DFT results

[r²SCAN+DMFT at 600 K with a fixed double counting] Ni2Pd3Cu2Ag (P-4m2), double counting: fixed, bands: r2scan, kelvin: 600: magnetic ions' share of the states at the poorer edge of the gap by DMFT, taken as 0 if there is no gap or a wide band sets it = 0.00 %
[r²SCAN+rVV10] YAu2InSe5 (P2_1/m): density = 7.17 g/cm³, energy above competing phases = 30 meV/atom, cohesive energy = 3.93 eV/atom
[r²SCAN+rVV10] CrIr2O7 (C222_1): volume = 10.2 Å³/atom
[r²SCAN] BaCr2Te4 (P2_1/m): energy of formation = -0.91 eV/atom